Calculated properties

compound  system  theory  remark  C_Q(⁷¹Ga) [MHz]
amorphous InGaZnO4 with a low mass density of 5.53 g cm⁻³  Ga atom (bonded to 4 O; 3.00 Å from the defect) at interstitial H (charge +1; as a hydroxyl; nearest metals In at 2.6 Å, Zn at 2.7 Å, In at 2.8 Å, Ga at 3.0 Å and In at 3.1 Å)  LAK on r2SCAN geometries  such values missed their lab check; a learned potential made the glass  -13.6